Relaxed structures from a DFT study of these cases:
- a 2-atom W cluster on hydroxylated monoclinic HfO2(-111), with 2.3 terminal OH and 2.3 bridging OH per nm²
- a single W adatom on hydroxylated monoclinic HfO2(-111), with 2.3 terminal OH and 2.3 bridging OH per nm²
- a 3-atom W cluster on hydroxylated monoclinic HfO2(-111), with 2.3 terminal OH and 2.3 bridging OH per nm²
- a 4-atom W cluster on hydroxylated monoclinic HfO2(-111), with 2.3 terminal OH and 2.3 bridging OH per nm²
- a 5-atom W cluster on hydroxylated monoclinic HfO2(-111), with 2.3 terminal OH and 2.3 bridging OH per nm²
- a 6-atom W cluster on hydroxylated monoclinic HfO2(-111), with 2.3 terminal OH and 2.3 bridging OH per nm²

They can include metastable forms and reference structures, such as a clean host or a free molecule. Learned potentials proposed many of the starting structures, and made any amorphous part.

A slab (H12Hf36O78W3), relaxed in r2SCAN+rVV10 with the first 45 atoms held:
129
Lattice="11.8704 0 0 -4.9449 11.0328 0 0 0 29.8" pbc="T T F"
H 5.752 0.768 2.002
H 0.146 4.445 2.002
H 6.412 8.123 2.002
O 6.536 0.736 2.554
O 0.931 4.414 2.554
O 7.197 8.091 2.554
H 7.313 2.318 2.788
H 1.708 5.995 2.788
H -3.897 9.673 2.788
O 7.826 3.063 3.194
O 2.221 6.74 3.194
O -3.384 10.418 3.194
O 10.59 0.437 3.717
O 4.985 4.115 3.717
O -0.62 7.792 3.717
O 4.18 0.523 3.891
O -1.425 4.201 3.891
O 4.84 7.878 3.891
O 1.743 1.993 4.308
Hf 9.5 2.306 4.263
O 8.008 5.67 4.308
Hf 3.895 5.984 4.263
O 2.403 9.348 4.308
Hf -1.71 9.662 4.263
Hf 6.26 0.164 4.484
O 8.253 0.694 4.527
Hf 3.756 2.563 4.467
Hf 0.655 3.842 4.484
O 2.648 4.372 4.527
Hf -1.849 6.241 4.467
Hf 6.92 7.519 4.484
O -2.957 8.05 4.527
Hf 4.416 9.918 4.467
Hf 0.508 0.409 4.787
Hf 6.773 4.087 4.787
Hf 1.168 7.764 4.787
O 5.818 2.115 5.187
O 0.212 5.793 5.187
O 6.478 9.47 5.187
O -0.556 2.245 5.378
O 5.71 5.923 5.378
O 0.105 9.6 5.378
O 8.502 3.201 5.728
O 2.897 6.879 5.728
O -2.708 10.556 5.728
O 3.692 2.774 6.432
O -1.896 6.444 6.432
O 4.36 10.128 6.434
O 6.615 0.149 6.79
O 1.02 3.833 6.808
O 7.271 7.507 6.795
O 0.201 0.299 6.934
O 0.873 7.651 6.947
O 6.471 3.984 6.953
Hf 5.477 1.989 7.31
Hf -0.107 5.649 7.291
Hf 6.149 9.335 7.293
Hf -0.269 2.283 7.543
Hf 0.395 9.636 7.544
O 4.22 0.4 7.591
O -1.38 4.091 7.601
Hf 5.992 5.966 7.609
O 4.879 7.774 7.6
O 9.625 1.683 7.671
Hf 8.507 3.498 7.74
O 4.021 5.364 7.721
O -1.584 9.03 7.678
Hf -2.696 10.845 7.736
Hf 2.922 7.184 7.752
Hf 8.36 0.123 7.98
Hf 2.789 3.769 8.026
Hf -2.848 7.473 7.972
O 1.757 1.781 8.345
O 8.057 5.479 8.344
O 2.434 9.164 8.349
O 7.24 1.95 8.51
O 1.639 5.634 8.54
O -3.987 9.312 8.509
O -1.051 6.66 8.844
O 4.51 2.928 8.851
O 5.21 10.36 8.855
O -0.291 2.535 9.586
O 6.028 6.301 9.623
O 0.387 9.905 9.58
O 8.849 3.509 9.896
O 3.201 7.267 9.947
O -2.414 10.86 9.886
O 8.028 0.012 10.09
O 2.367 3.608 10.133
O -3.153 7.369 10.062
Hf 1.486 1.669 10.47
Hf 7.729 5.374 10.466
Hf 2.142 9.05 10.498
O 6.507 3.775 10.745
Hf 1.948 5.652 10.709
O 5.633 1.345 10.83
Hf 7.592 1.962 10.761
O 0.001 5.054 10.781
Hf -1.127 6.896 10.799
O 6.258 8.803 10.835
Hf -3.626 9.304 10.765
Hf 5.153 10.588 10.818
Hf 4.485 3.116 10.931
Hf -1.286 3.481 11.028
O 0.881 7.46 10.959
O 0.25 0.12 11.05
O 4.054 5.218 11.098
Hf -0.616 10.794 11.054
Hf 4.97 7.213 11.2
O -1.555 8.927 11.413
O 9.612 1.585 11.48
O -2.328 5.344 11.535
O 3.222 1.532 11.572
O 3.906 9.102 11.573
O 6.947 6.54 12.079
O 1.054 10.002 12.134
O 0.375 2.679 12.16
H 7.461 7.401 12.406
O -3.839 8.679 12.734
H 1.55 10.629 12.678
H 0.173 1.981 12.793
O 1.883 5.141 12.771
O 7.262 1.918 12.875
H 1.357 4.334 12.906
W 4.005 5.073 13.153
H -3.008 8.6 13.212
H 8.102 1.913 13.352
W 5.856 3.473 13.639
W 6.092 5.746 13.845

A slab (H12Hf36O78W3), relaxed in r2SCAN+rVV10 with the first 45 atoms held:
129
Lattice="11.8704 0 0 -4.9449 11.0328 0 0 0 29.8" pbc="T T F"
H 5.752 0.768 2.002
H 0.146 4.445 2.002
H 6.412 8.123 2.002
O 6.536 0.736 2.554
O 0.931 4.414 2.554
O 7.197 8.091 2.554
H 7.313 2.318 2.788
H 1.708 5.995 2.788
H -3.897 9.673 2.788
O 7.826 3.063 3.194
O 2.221 6.74 3.194
O -3.384 10.418 3.194
O 10.59 0.437 3.717
O 4.985 4.115 3.717
O -0.62 7.792 3.717
O 4.18 0.523 3.891
O -1.425 4.201 3.891
O 4.84 7.878 3.891
O 1.743 1.993 4.308
Hf 9.5 2.306 4.263
O 8.008 5.67 4.308
Hf 3.895 5.984 4.263
O 2.403 9.348 4.308
Hf -1.71 9.662 4.263
Hf 6.26 0.164 4.484
O 8.253 0.694 4.527
Hf 3.756 2.563 4.467
Hf 0.655 3.842 4.484
O 2.648 4.372 4.527
Hf -1.849 6.241 4.467
Hf 6.92 7.519 4.484
O -2.957 8.05 4.527
Hf 4.416 9.918 4.467
Hf 0.508 0.409 4.787
Hf 6.773 4.087 4.787
Hf 1.168 7.764 4.787
O 5.818 2.115 5.187
O 0.212 5.793 5.187
O 6.478 9.47 5.187
O -0.556 2.245 5.378
O 5.71 5.923 5.378
O 0.105 9.6 5.378
O 8.502 3.201 5.728
O 2.897 6.879 5.728
O -2.708 10.556 5.728
O 3.686 2.767 6.426
O -1.897 6.446 6.435
O 4.368 10.146 6.431
O 6.616 0.161 6.801
O 1.016 3.832 6.804
O 7.275 7.5 6.781
O 0.205 0.308 6.941
O 6.471 3.978 6.947
O 0.868 7.649 6.951
Hf 5.467 1.986 7.317
Hf -0.103 5.653 7.296
Hf 6.151 9.338 7.291
Hf 5.996 5.958 7.545
O 4.219 0.391 7.591
Hf -0.266 2.286 7.554
O -1.378 4.091 7.601
O 4.88 7.775 7.586
Hf 0.395 9.64 7.563
O 9.628 1.692 7.691
Hf 8.515 3.503 7.75
O 4.019 5.362 7.703
Hf 2.909 7.18 7.743
O -1.578 9.021 7.69
Hf -2.696 10.844 7.753
Hf 8.36 0.127 7.979
Hf 2.784 3.775 8.015
Hf -2.848 7.472 7.974
O 8.037 5.48 8.347
O 2.456 9.168 8.325
O 1.756 1.794 8.37
O 7.239 1.967 8.544
O -3.98 9.301 8.486
O 1.624 5.637 8.553
O 4.489 2.911 8.827
O 5.202 10.366 8.848
O -1.067 6.625 8.868
O -0.278 2.575 9.613
O 5.985 6.27 9.566
O 0.414 9.883 9.595
O 8.856 3.535 9.915
O 3.209 7.243 9.898
O -2.409 10.842 9.902
O 8.042 0.013 10.095
O 2.401 3.693 10.141
O -3.18 7.354 10.073
Hf 1.512 1.671 10.499
Hf 7.75 5.402 10.485
Hf 2.151 9.047 10.472
O 6.262 8.8 10.724
O 5.626 1.353 10.829
Hf 7.579 1.969 10.762
O 6.531 3.827 10.843
Hf 1.983 5.656 10.776
Hf -1.12 6.896 10.819
Hf -3.623 9.296 10.794
Hf 5.157 10.602 10.808
Hf 4.5 3.378 10.89
O 0.901 7.45 10.94
O 0.234 0.119 10.957
O 0.02 5.085 10.959
Hf 5.022 7.226 11.03
Hf -1.258 3.462 11.08
Hf -0.63 10.76 11.119
O -1.561 8.878 11.421
O 3.285 1.536 11.532
O 9.565 1.604 11.499
O 4.037 5.415 11.463
O -2.352 5.347 11.579
O 3.94 9.056 11.571
O 0.419 2.605 12.122
O 6.69 6.425 12.079
O 1.126 9.92 12.099
H 7.204 7.155 12.511
O 7.941 8.757 12.729
H 1.556 10.362 12.836
O 7.009 1.788 12.912
H 0.981 2.893 12.862
O 1.967 5.344 12.916
W 4.926 1.918 12.979
H -3.161 8.77 13.306
H 1.132 5.285 13.386
H 7.599 1.973 13.647
W 3.6 4.159 13.553
W 3.543 2.388 14.886

A slab (H12Hf36O78W3), relaxed in r2SCAN+rVV10 with the first 45 atoms held:
129
Lattice="11.8704 0 0 -4.9449 11.0328 0 0 0 29.8" pbc="T T F"
H 5.752 0.768 2.002
H 0.146 4.445 2.002
H 6.412 8.123 2.002
O 6.536 0.736 2.554
O 0.931 4.414 2.554
O 7.197 8.091 2.554
H 7.313 2.318 2.788
H 1.708 5.995 2.788
H -3.897 9.673 2.788
O 7.826 3.063 3.194
O 2.221 6.74 3.194
O -3.384 10.418 3.194
O 10.59 0.437 3.717
O 4.985 4.115 3.717
O -0.62 7.792 3.717
O 4.18 0.523 3.891
O -1.425 4.201 3.891
O 4.84 7.878 3.891
O 1.743 1.993 4.308
Hf 9.5 2.306 4.263
O 8.008 5.67 4.308
Hf 3.895 5.984 4.263
O 2.403 9.348 4.308
Hf -1.71 9.662 4.263
Hf 6.26 0.164 4.484
O 8.253 0.694 4.527
Hf 3.756 2.563 4.467
Hf 0.655 3.842 4.484
O 2.648 4.372 4.527
Hf -1.849 6.241 4.467
Hf 6.92 7.519 4.484
O -2.957 8.05 4.527
Hf 4.416 9.918 4.467
Hf 0.508 0.409 4.787
Hf 6.773 4.087 4.787
Hf 1.168 7.764 4.787
O 5.818 2.115 5.187
O 0.212 5.793 5.187
O 6.478 9.47 5.187
O -0.556 2.245 5.378
O 5.71 5.923 5.378
O 0.105 9.6 5.378
O 8.502 3.201 5.728
O 2.897 6.879 5.728
O -2.708 10.556 5.728
O 3.703 2.76 6.44
O -1.905 6.456 6.433
O 4.364 10.133 6.434
O 6.611 0.154 6.804
O 1.01 3.829 6.787
O 7.276 7.505 6.786
O 0.196 0.299 6.934
O 6.47 3.97 6.945
O 0.868 7.66 6.945
Hf 5.484 1.975 7.308
Hf -0.113 5.66 7.292
Hf 6.154 9.332 7.297
Hf -0.275 2.281 7.53
Hf 6.003 5.955 7.546
O 4.224 0.408 7.637
O -1.387 4.093 7.593
O 4.888 7.764 7.6
Hf 0.391 9.635 7.588
O 9.616 1.682 7.679
Hf 8.511 3.501 7.745
O 4.03 5.347 7.684
Hf 2.912 7.165 7.741
O -1.582 9.04 7.694
Hf -2.703 10.845 7.75
Hf 8.361 0.113 7.988
Hf 2.761 3.793 7.991
Hf -2.853 7.483 7.994
O 1.747 1.797 8.338
O 8.035 5.475 8.346
O 2.466 9.146 8.337
O 7.232 1.952 8.538
O 1.633 5.635 8.496
O -3.972 9.313 8.498
O -1.059 6.676 8.842
O 4.545 2.951 8.889
O 5.197 10.351 8.851
O -0.308 2.545 9.567
O 5.988 6.23 9.572
O 0.434 9.867 9.616
O 8.818 3.536 9.908
O 3.201 7.196 9.911
O -2.434 10.914 9.928
O 2.416 3.677 10.061
O -3.201 7.331 10.086
O 3.072 11.011 10.112
Hf 1.408 1.688 10.463
Hf 7.743 5.381 10.499
Hf 2.15 9.008 10.462
O 0.001 5.053 10.736
O 6.267 8.748 10.746
Hf 7.618 1.96 10.758
Hf 1.99 5.596 10.807
Hf -1.111 6.871 10.802
Hf 5.148 10.554 10.814
Hf 4.507 3.257 10.862
O 6.512 3.787 10.918
Hf -3.614 9.291 10.869
O 0.209 0.104 10.99
O 5.632 1.366 10.953
Hf -1.263 3.481 11.049
Hf 5.019 7.156 11.043
O 0.924 7.434 11.054
Hf -0.724 10.792 11.114
O -1.521 8.845 11.304
O 9.639 1.568 11.395
O 4.063 5.255 11.41
O 3.172 1.785 11.557
O -2.338 5.328 11.574
O 3.935 8.995 11.567
O 0.405 2.706 12.103
O 6.687 6.383 12.097
O 1.154 9.972 12.19
H 0.927 3.471 12.481
H 7.207 7.1 12.543
O 1.71 4.947 12.721
O 7.965 8.684 12.759
O 7.446 1.845 12.874
H 0.944 9.297 12.852
H 2.485 4.889 13.287
W 5.722 0.734 13.39
H 8.242 1.788 13.409
H -3.22 8.894 13.406
W 3.313 1.008 13.571
W 4.591 0.15 15.29

A slab (H12Hf36O78W3, net moment 2 μB), relaxed in r2SCAN+rVV10 with the first 45 atoms held:
129
Lattice="11.8704 0 0 -4.9449 11.0328 0 0 0 29.8" pbc="T T F"
H 5.752 0.768 2.002
H 0.146 4.445 2.002
H 6.412 8.123 2.002
O 6.536 0.736 2.554
O 0.931 4.414 2.554
O 7.197 8.091 2.554
H 7.313 2.318 2.788
H 1.708 5.995 2.788
H -3.897 9.673 2.788
O 7.826 3.063 3.194
O 2.221 6.74 3.194
O -3.384 10.418 3.194
O 10.59 0.437 3.717
O 4.985 4.115 3.717
O -0.62 7.792 3.717
O 4.18 0.523 3.891
O -1.425 4.201 3.891
O 4.84 7.878 3.891
O 1.743 1.993 4.308
Hf 9.5 2.306 4.263
O 8.008 5.67 4.308
Hf 3.895 5.984 4.263
O 2.403 9.348 4.308
Hf -1.71 9.662 4.263
Hf 6.26 0.164 4.484
O 8.253 0.694 4.527
Hf 3.756 2.563 4.467
Hf 0.655 3.842 4.484
O 2.648 4.372 4.527
Hf -1.849 6.241 4.467
Hf 6.92 7.519 4.484
O -2.957 8.05 4.527
Hf 4.416 9.918 4.467
Hf 0.508 0.409 4.787
Hf 6.773 4.087 4.787
Hf 1.168 7.764 4.787
O 5.818 2.115 5.187
O 0.212 5.793 5.187
O 6.478 9.47 5.187
O -0.556 2.245 5.378
O 5.71 5.923 5.378
O 0.105 9.6 5.378
O 8.502 3.201 5.728
O 2.897 6.879 5.728
O -2.708 10.556 5.728
O 3.687 2.757 6.429
O -1.889 6.456 6.44
O 4.363 10.133 6.428
O 6.61 0.15 6.792
O 1.018 3.841 6.807
O 7.278 7.511 6.797
O 0.193 0.295 6.931
O 6.47 3.987 6.95
O 0.872 7.644 6.952
Hf 5.471 1.988 7.318
Hf -0.108 5.654 7.292
Hf 6.157 9.339 7.29
Hf -0.273 2.287 7.532
O 4.221 0.39 7.605
O -1.383 4.097 7.584
Hf 5.991 5.969 7.593
O 4.876 7.778 7.572
Hf 0.394 9.634 7.552
O 9.625 1.689 7.676
Hf 8.508 3.511 7.742
O 4.016 5.365 7.715
Hf 2.926 7.188 7.745
O -1.578 9.019 7.689
Hf -2.696 10.835 7.748
Hf 8.358 0.127 7.964
Hf 2.801 3.758 8.016
Hf -2.849 7.471 7.991
O 1.732 1.77 8.336
O 8.046 5.491 8.339
O 2.432 9.167 8.34
O 7.241 1.964 8.504
O -3.979 9.312 8.509
O 1.64 5.63 8.563
O 4.509 2.924 8.848
O 5.194 10.351 8.843
O -1.043 6.624 8.888
O -0.305 2.583 9.581
O 6.003 6.32 9.599
O 0.375 9.853 9.601
O 8.84 3.527 9.894
O 3.227 7.28 9.927
O -2.387 10.878 9.917
O 8.013 0.025 10.068
O 2.385 3.6 10.097
O -3.158 7.372 10.088
Hf 1.431 1.672 10.454
Hf 7.712 5.402 10.467
Hf 2.146 9.049 10.487
Hf 7.566 1.978 10.721
Hf 2 5.619 10.682
O 5.587 1.332 10.762
O 6.505 3.799 10.776
Hf -1.101 6.894 10.843
O 6.251 8.806 10.821
Hf -3.621 9.294 10.821
Hf 5.141 10.623 10.795
O 0.221 0.119 10.956
Hf 4.496 3.183 10.977
O 0.055 5.075 10.993
O 0.936 7.433 11.008
Hf -1.279 3.482 11.066
Hf -0.6 10.783 11.083
O 4.043 5.286 11.197
Hf 4.983 7.265 11.183
O -1.534 8.903 11.44
O 9.588 1.601 11.455
O -2.342 5.341 11.547
O 3.908 9.15 11.57
O 3.105 1.491 11.71
O 0.383 2.642 12.123
O 6.751 6.376 12.076
O 1.091 9.997 12.134
H 0.973 3.316 12.535
H 7.248 7.069 12.565
H 1.563 10.648 12.67
O 7.25 1.923 12.85
O -3.872 8.786 12.767
O 4.122 6.854 13.12
W 3.705 4.742 13.205
H -3.067 8.76 13.292
H 8.069 1.839 13.352
W 3.301 2.389 13.596
W 5.465 2.975 13.6
H 4.02 7.517 13.808

A slab (H12Hf36O78W3), relaxed in PBEsol with the first 45 atoms held:
129
Lattice="11.8704 0 0 -4.9449 11.0328 0 0 0 29.8" pbc="T T F"
H 5.752 0.768 2.002
H 0.146 4.445 2.002
H 6.412 8.123 2.002
O 6.536 0.736 2.554
O 0.931 4.414 2.554
O 7.197 8.091 2.554
H 7.313 2.318 2.788
H 1.708 5.995 2.788
H -3.897 9.673 2.788
O 7.826 3.063 3.194
O 2.221 6.74 3.194
O -3.384 10.418 3.194
O 10.59 0.437 3.717
O 4.985 4.115 3.717
O -0.62 7.792 3.717
O 4.18 0.523 3.891
O -1.425 4.201 3.891
O 4.84 7.878 3.891
O 1.743 1.993 4.308
Hf 9.5 2.306 4.263
O 8.008 5.67 4.308
Hf 3.895 5.984 4.263
O 2.403 9.348 4.308
Hf -1.71 9.662 4.263
Hf 6.26 0.164 4.484
O 8.253 0.694 4.527
Hf 3.756 2.563 4.467
Hf 0.655 3.842 4.484
O 2.648 4.372 4.527
Hf -1.849 6.241 4.467
Hf 6.92 7.519 4.484
O -2.957 8.05 4.527
Hf 4.416 9.918 4.467
Hf 0.508 0.409 4.787
Hf 6.773 4.087 4.787
Hf 1.168 7.764 4.787
O 5.818 2.115 5.187
O 0.212 5.793 5.187
O 6.478 9.47 5.187
O -0.556 2.245 5.378
O 5.71 5.923 5.378
O 0.105 9.6 5.378
O 8.502 3.201 5.728
O 2.897 6.879 5.728
O -2.708 10.556 5.728
O 3.711 2.774 6.432
O -1.907 6.443 6.431
O 4.352 10.133 6.427
O 6.625 0.165 6.807
O 1.008 3.833 6.803
O 7.274 7.507 6.789
O 6.478 3.974 6.939
O 0.863 7.654 6.934
O 0.205 0.31 6.955
Hf 5.498 1.97 7.277
Hf -0.116 5.656 7.281
Hf 6.144 9.339 7.294
Hf 5.996 5.957 7.545
O 4.217 0.419 7.558
Hf -0.255 2.288 7.633
O -1.378 4.091 7.611
O 4.878 7.753 7.563
Hf 0.381 9.649 7.557
O 9.632 1.689 7.748
O 4.017 5.349 7.696
Hf 2.911 7.179 7.731
O -1.585 9.046 7.695
Hf 8.53 3.515 7.752
Hf -2.711 10.884 7.756
Hf 8.388 0.099 8.01
Hf 2.756 3.771 7.985
Hf -2.845 7.48 7.973
O 8.026 5.489 8.342
O 1.77 1.813 8.374
O 2.396 9.144 8.35
O 7.239 1.973 8.545
O 1.622 5.634 8.516
O -3.965 9.304 8.505
O 4.568 2.963 8.845
O -1.061 6.663 8.836
O 5.144 10.258 8.821
O 5.98 6.221 9.587
O 0.356 9.963 9.594
O -0.225 2.629 9.666
O 8.809 3.61 9.935
O 3.217 7.193 9.869
O -2.342 10.91 9.89
O 2.47 3.705 10.076
O -3.173 7.327 10.078
O 3.012 10.992 10.124
Hf 7.765 5.39 10.501
Hf 2.097 9.042 10.48
Hf 1.463 1.702 10.648
O 0.16 0.061 10.659
Hf 7.566 2.003 10.679
Hf 1.999 5.662 10.668
Hf -3.547 9.317 10.705
Hf 4.499 3.242 10.792
O 0.025 5.156 10.827
Hf -1.115 6.906 10.797
O 5.642 1.422 10.907
O 6.285 8.722 10.861
Hf 5.047 10.452 10.867
O 6.505 3.808 11.007
O 0.905 7.473 10.957
O 9.633 1.577 11.089
Hf 5.01 7.131 11.066
Hf -0.647 10.85 11.096
Hf -1.228 3.536 11.195
O -1.532 8.912 11.39
O 4.014 5.273 11.474
O 3.336 1.738 11.565
O -2.33 5.393 11.593
O 3.848 8.893 11.58
O 0.697 3.059 12.108
O 6.691 6.373 12.133
O 1.055 10.019 12.133
H 7.188 7.125 12.551
H 1.615 10.679 12.59
H 1.331 4.29 12.702
W -4.781 10.784 12.744
O 1.791 5.212 12.833
O 7.726 1.71 12.865
O -3.891 8.852 12.881
W 9.816 1.334 13.092
H 2.72 5.042 13.094
H 7.162 2.252 13.443
H -3.049 8.794 13.368
W 0.134 1.89 13.602

A slab (H12Hf36O78W3), relaxed in rev-vdW-DF2 with the first 45 atoms held:
129
Lattice="11.8704 0 0 -4.9449 11.0328 0 0 0 29.8" pbc="T T F"
H 5.752 0.768 2.002
H 0.146 4.445 2.002
H 6.412 8.123 2.002
O 6.536 0.736 2.554
O 0.931 4.414 2.554
O 7.197 8.091 2.554
H 7.313 2.318 2.788
H 1.708 5.995 2.788
H -3.897 9.673 2.788
O 7.826 3.063 3.194
O 2.221 6.74 3.194
O -3.384 10.418 3.194
O 10.59 0.437 3.717
O 4.985 4.115 3.717
O -0.62 7.792 3.717
O 4.18 0.523 3.891
O -1.425 4.201 3.891
O 4.84 7.878 3.891
O 1.743 1.993 4.308
Hf 9.5 2.306 4.263
O 8.008 5.67 4.308
Hf 3.895 5.984 4.263
O 2.403 9.348 4.308
Hf -1.71 9.662 4.263
Hf 6.26 0.164 4.484
O 8.253 0.694 4.527
Hf 3.756 2.563 4.467
Hf 0.655 3.842 4.484
O 2.648 4.372 4.527
Hf -1.849 6.241 4.467
Hf 6.92 7.519 4.484
O -2.957 8.05 4.527
Hf 4.416 9.918 4.467
Hf 0.508 0.409 4.787
Hf 6.773 4.087 4.787
Hf 1.168 7.764 4.787
O 5.818 2.115 5.187
O 0.212 5.793 5.187
O 6.478 9.47 5.187
O -0.556 2.245 5.378
O 5.71 5.923 5.378
O 0.105 9.6 5.378
O 8.502 3.201 5.728
O 2.897 6.879 5.728
O -2.708 10.556 5.728
O 3.704 2.764 6.445
O -1.91 6.447 6.448
O 4.349 10.128 6.449
O 6.631 0.157 6.828
O 1.007 3.83 6.812
O 7.277 7.508 6.806
O 0.204 0.301 6.971
O 6.476 3.968 6.96
O 0.86 7.649 6.952
Hf 5.495 1.97 7.301
Hf -0.116 5.657 7.309
Hf 6.138 9.344 7.329
O 4.223 0.41 7.622
Hf -0.273 2.285 7.638
O -1.39 4.094 7.623
Hf 6 5.958 7.57
O 4.877 7.755 7.621
Hf 0.394 9.636 7.576
O 9.62 1.681 7.74
O 4.019 5.348 7.692
O -1.585 9.03 7.689
Hf 8.521 3.505 7.766
Hf 2.902 7.164 7.761
Hf -2.705 10.846 7.762
Hf 2.755 3.789 8.002
Hf -2.85 7.467 8.011
Hf 8.395 0.077 8.062
O 1.79 1.798 8.373
O 8.03 5.484 8.377
O 2.411 9.132 8.388
O 1.614 5.627 8.549
O 7.234 1.954 8.581
O -3.971 9.296 8.551
O 4.561 2.977 8.878
O -1.06 6.662 8.895
O 5.177 10.282 8.893
O 5.973 6.201 9.623
O 0.352 9.881 9.632
O -0.249 2.607 9.666
O 3.202 7.173 9.931
O -2.355 10.865 9.934
O 8.8 3.593 9.975
O 2.448 3.678 10.105
O -3.191 7.344 10.134
O 3.025 10.955 10.187
Hf 1.469 1.683 10.514
Hf 7.742 5.367 10.548
Hf 2.128 9.011 10.546
Hf 7.557 1.968 10.722
O 0.238 0.086 10.813
O 5.603 1.384 10.848
Hf 4.473 3.209 10.844
Hf 1.978 5.614 10.818
Hf -3.613 9.306 10.8
O -0.009 5.094 10.884
Hf -1.119 6.891 10.871
O 6.286 8.686 10.866
Hf 5.138 10.46 10.99
O 9.62 1.553 11.149
O 6.489 3.773 11.059
Hf 4.984 7.105 11.119
O 0.895 7.448 11.067
Hf -0.616 10.815 11.117
Hf -1.293 3.51 11.266
O 4.041 5.235 11.494
O -1.606 8.919 11.516
O 3.279 1.66 11.61
O -2.365 5.391 11.653
O 3.878 8.885 11.662
O 0.664 2.813 12.155
O 6.667 6.329 12.206
O 1.062 10.017 12.192
H 1.187 3.698 12.497
H 7.17 7.014 12.699
H 1.61 10.682 12.662
O 1.748 4.951 12.796
O 7.513 1.553 12.888
O -3.949 9.101 12.934
W 9.64 1.353 13.236
H 2.589 4.881 13.278
H -3.09 9.091 13.398
H 6.929 2.088 13.451
W 6.588 10.726 13.661
W -0.134 1.93 13.944

A slab (H12Hf36O78W3), relaxed in PBEsol with the first 45 atoms held:
129
Lattice="11.8704 0 0 -4.9449 11.0328 0 0 0 29.8" pbc="T T F"
H 5.752 0.768 2.002
H 0.146 4.445 2.002
H 6.412 8.123 2.002
O 6.536 0.736 2.554
O 0.931 4.414 2.554
O 7.197 8.091 2.554
H 7.313 2.318 2.788
H 1.708 5.995 2.788
H -3.897 9.673 2.788
O 7.826 3.063 3.194
O 2.221 6.74 3.194
O -3.384 10.418 3.194
O 10.59 0.437 3.717
O 4.985 4.115 3.717
O -0.62 7.792 3.717
O 4.18 0.523 3.891
O -1.425 4.201 3.891
O 4.84 7.878 3.891
O 1.743 1.993 4.308
Hf 9.5 2.306 4.263
O 8.008 5.67 4.308
Hf 3.895 5.984 4.263
O 2.403 9.348 4.308
Hf -1.71 9.662 4.263
Hf 6.26 0.164 4.484
O 8.253 0.694 4.527
Hf 3.756 2.563 4.467
Hf 0.655 3.842 4.484
O 2.648 4.372 4.527
Hf -1.849 6.241 4.467
Hf 6.92 7.519 4.484
O -2.957 8.05 4.527
Hf 4.416 9.918 4.467
Hf 0.508 0.409 4.787
Hf 6.773 4.087 4.787
Hf 1.168 7.764 4.787
O 5.818 2.115 5.187
O 0.212 5.793 5.187
O 6.478 9.47 5.187
O -0.556 2.245 5.378
O 5.71 5.923 5.378
O 0.105 9.6 5.378
O 8.502 3.201 5.728
O 2.897 6.879 5.728
O -2.708 10.556 5.728
O 3.686 2.777 6.426
O -1.892 6.448 6.435
O 4.371 10.155 6.43
O 6.618 0.167 6.8
O 1.018 3.835 6.808
O 7.277 7.508 6.781
O 0.209 0.311 6.939
O 6.476 3.982 6.944
O 0.874 7.648 6.948
Hf 5.462 1.988 7.314
Hf -0.1 5.647 7.29
Hf 6.149 9.338 7.285
Hf 6.002 5.964 7.543
Hf 0.4 9.643 7.547
O 4.216 0.392 7.574
Hf -0.259 2.293 7.558
O -1.379 4.092 7.599
O 4.877 7.778 7.575
O 9.632 1.698 7.7
O 4.023 5.368 7.71
Hf 2.908 7.178 7.745
O -1.575 9.027 7.692
Hf 8.512 3.505 7.752
Hf -2.7 10.851 7.75
Hf 8.36 0.137 7.984
Hf 2.792 3.778 8.031
Hf -2.843 7.478 7.974
O 8.036 5.485 8.348
O 2.456 9.171 8.325
O 1.751 1.799 8.379
O 7.238 1.971 8.546
O -3.98 9.304 8.489
O 1.627 5.632 8.562
O 4.486 2.91 8.826
O 5.197 10.365 8.845
O -1.061 6.621 8.862
O -0.275 2.587 9.62
O 5.994 6.299 9.558
O 0.414 9.888 9.572
O 8.851 3.538 9.92
O 3.209 7.249 9.899
O -2.399 10.851 9.883
O 8.034 0.023 10.096
O -3.167 7.365 10.066
O 2.411 3.685 10.163
Hf 1.52 1.672 10.518
Hf 7.749 5.414 10.485
Hf 2.155 9.053 10.466
O 6.271 8.826 10.736
O 5.592 1.374 10.8
Hf 7.562 1.984 10.761
Hf 1.997 5.667 10.778
Hf -1.114 6.895 10.81
Hf -3.614 9.309 10.778
Hf 5.154 10.614 10.802
Hf 4.511 3.35 10.917
O 6.533 3.836 10.854
O 0.902 7.468 10.942
O 0.237 0.126 10.961
O 0.033 5.097 10.987
Hf 5.037 7.243 11.03
Hf -1.254 3.465 11.086
Hf -0.616 10.748 11.084
O -1.552 8.887 11.423
O 9.549 1.616 11.508
O 4.055 5.445 11.468
O 3.249 1.45 11.635
O -2.342 5.353 11.563
O 3.945 9.071 11.555
O 0.423 2.611 12.129
O 6.71 6.46 12.062
O 1.128 9.965 12.103
H 7.239 7.236 12.466
O 7.956 8.683 12.701
H 1.607 10.618 12.653
H 1.02 2.926 12.849
O 6.924 1.693 12.909
O 1.989 5.44 12.931
W 4.839 1.935 13.04
H -3.116 8.652 13.253
W 3.629 4.254 13.446
H 1.159 5.403 13.431
H 7.507 1.876 13.664
W 3.735 2.687 14.984
